DFT results

* Br2Cl2Li2Mn (space group Pmm2): PBEsol Hill shear modulus 14.17 GPa, Young's modulus (Voigt–Reuss–Hill average) 35.49 GPa, maximum atom-resolved spin moment 4.430 μ_B, Poisson's ratio from the Hill-averaged bulk and shear moduli 0.253, longitudinal sound speed in the polycrystalline material 3.556 km/s, transverse elastic wave velocity in the polycrystal 2.046 km/s
* Mg2Ni3B (space group R-3m), neutral B interstitial, 24-atom cell, from the pure elements: PBEsol defect formation energy 0.6 eV
* RhAg3Zn4 (space group P4/mmm), (110) surface, 4.3 Å film: HSE06 (remark: doubtful: it includes the strain energy of another functional's geometry) γ_surf 1.1 J/m^2
* intermetallic Mg3Sc4Hf (space group P4/mmm), neutral antisite Sc on the Mg sublattice (Sc_Mg) (site 1 of 2), 32-atom supercell, elemental reference states: HSE06 (remark: doubtful: it includes the strain energy of another functional's geometry) defect formation energy 0.3 eV
* intermetallic V4Mo5 (space group C2/m), (110)-oriented surface, film 7.4 angstroms in thickness: HSE06 E_vac − E_F 4.0 eV
* FeIr3 (space group Pm-3m), Ga substituting for Fe, 1 in 8: TM electron spin polarization in an energy window around E_F 24.64 %
* intermetallic Ta3Mo (space group P4/nmm), neutral vacancy on the Mo sublattice (V_Mo), Ta-rich case, periodic cell with 32 atoms: PBEsol defect formation energy 2.7 eV
* intermetallic Ta2Nb2Mn (space group I4/mmm), neutral vacancy on the Nb sublattice (V_Nb), 25-atom supercell, elemental reference states: SCAN (remark: doubtful: it includes the strain energy of another functional's geometry) defect formation energy 2.9 eV
* alpha-H2O4U, neutral vacancy on the U sublattice (V_U), 56 atoms per supercell: r2SCAN+D3(BJ) theoretical largest gap near E_F 1.887 eV, theoretical energy separation between the highest filled and lowest empty states 1.887 eV
* tungsten molybdenum selenide (W2Mo3Se10) (space group Cm), nanosheet, 1-layer-thick film: r2SCAN-L ionization energy 5.3 eV
* intermetallic Sr2Bi3 (space group Immm): PET-MAD-S 1.6 (machine-learned potential) softest optical mode frequency at q = 0 (negative if unstable) 40.44 cm^-1
* C3NTi2V2 (space group R-3m), neutral vacancy on the vanadium sublattice (v_V), 32 atoms per supercell: r²SCAN average displacement of first-nearest-neighbor atoms away from the defect site 0.028 Å, largest atomic shift in the host crystal 0.076 Å
* Ta4MoVC6 (space group C2/m), (100) surface, 9.3 Å film: PET-OMAD-S (machine-learned potential) γ_surf 3.3 J/m^2
* Cd2GaNO2 (space group Cmc2_1): M06 theoretical band-gap energy 1.9 eV
* titanium tantalum niobium carbide (TiTa2NbC4) (space group P4mm), (110)-oriented surface, film 8.8 angstroms in thickness: HSE06 (remark: doubtful) E_vac − E_F 3.5 eV
* intermetallic VNi6In (space group P4/mmm): PBEsol volume 12 Å3/atom